DFT results

* NbRu3Ge2 (P4/mmm): rev-vdW-DF2 (remark: doubtful: it includes the strain energy of another functional's geometry) formation energy per atom -0.23 eV/atom
* Cu3SbTe4 (I-42m): SOGGA (remark: doubtful: it includes the strain energy of another functional's geometry) formation energy per atom 0.03 eV/atom
* Fe6Al2GaB6 (C2/m): DFT-r2SCAN formation energy per atom -0.26 eV/atom
* Mg4La2PdPt (Amm2, No. 38): DFT-HSE06 formation energy per atom -0.71 eV/atom
* Cr23C6 (Fm-3m, No. 225): DFT (LDA) (remark: doubtful: it includes the strain energy of another functional's geometry) formation energy per atom -0.11 eV/atom [measured: formation enthalpy -87.2 kcal/mol (298 K)]
* wurtzite cadmium selenide: DFT-r2SCAN formation energy per atom -0.75 eV/atom [measured: formation enthalpy -136 kJ/mol (hexagonal)]
* K3H2F (Immm): SCAN+rVV10 (remark: doubtful: it includes the strain energy of another functional's geometry) formation energy per atom -1.19 eV/atom
* CoSbTe (P21/c): DFT-r2SCAN formation energy per atom -0.20 eV/atom
* CsLiTeBr4Cl2 (C2, No. 5): DFT-r2SCAN formation energy per atom -1.28 eV/atom
* La4SeS3O4 (Cm, No. 8): SevenNet-l3i5 (machine-learned potential) formation energy per atom -2.65 eV/atom
* Mg6Cd2Zn4Te3S9 (Pm): DFT-r2SCAN (remark: doubtful: it includes the strain energy of another functional's geometry) formation energy per atom -1.07 eV/atom
* SrMgNiGa (R3m, No. 160): DFT-HSE06 (remark: doubtful: it includes the strain energy of another functional's geometry) formation energy per atom -0.23 eV/atom
* BaIrRhCu (R3m): DFT (LDA) (remark: doubtful: it includes the strain energy of another functional's geometry) formation energy per atom -0.01 eV/atom
* Hf3Cu4Ge2 (P-62m, No. 189): DFT-HSE06 (remark: doubtful: it includes the strain energy of another functional's geometry) formation energy per atom -0.46 eV/atom
* Fe2PtNi (R-3m): DFT-PBEsol formation energy per atom 0.02 eV/atom
* titanium diselenide (TiSe2) (R-3m, No. 166), 2D form, 1-layer-thick film: HSE06+D3(BJ) (remark: doubtful: it includes the strain energy of another functional's geometry) formation energy per atom -1.11 eV/atom
* Y4RuNi3 (P4/mmm, No. 123): DFT-PBEsol formation energy per atom -0.35 eV/atom
* Fe3NiB2 (Fmm2, No. 42): optB86b-vdW (remark: doubtful: it includes the strain energy of another functional's geometry) formation energy per atom -0.29 eV/atom
* HfZrTiNi4P4 (Pm, No. 6): BEEF-vdW (remark: doubtful: it includes the strain energy of another functional's geometry) formation energy per atom -0.94 eV/atom
* Zn3CdTa2N6 (C2, No. 5): DFT-PBEsol formation energy per atom -0.40 eV/atom
* Ti2I5Br (Amm2, No. 38): HSE06+D3(BJ) (remark: doubtful: it includes the strain energy of another functional's geometry) formation energy per atom -1.30 eV/atom
* SrCo2PAs (I4mm, No. 107): DFT (LDA) (remark: doubtful: it includes the strain energy of another functional's geometry) formation energy per atom -0.84 eV/atom
* K3ZnH5 (I4/mcm, No. 140): DFT-PBEsol formation energy per atom -0.25 eV/atom
* CaCr2B6 (Immm, No. 71): DFT (LDA) (remark: doubtful: it includes the strain energy of another functional's geometry) formation energy per atom -0.50 eV/atom
* MgZnHg2SeTe3 (Pmm2, No. 25): MACE-MPA-0 (machine-learned potential) formation energy per atom -0.48 eV/atom
* CaZnPH (P63mc, No. 186): PET-OMAD-S (machine-learned potential) formation energy per atom -0.73 eV/atom
* Au4In2SnSb (I4/mmm): DFT-PBEsol formation energy per atom -0.13 eV/atom
* Fe2Co2Pd4As3P (Fmm2, No. 42): DFT-HSE06 formation energy per atom -0.15 eV/atom
* InGa2As3 (C2221, No. 20): DFT-PBEsol formation energy per atom -0.27 eV/atom
* Ba2SnPbOs2O12 (C2, No. 5): DFT (LDA) (remark: doubtful: it includes the strain energy of another functional's geometry) formation energy per atom -1.92 eV/atom
* Co2Ge3 (C2/c): DFT-PBEsol formation energy per atom -0.20 eV/atom
* Ti3RePd10Cu2 (Pmmm, No. 47): BEEF-vdW (remark: doubtful: it includes the strain energy of another functional's geometry) formation energy per atom -0.22 eV/atom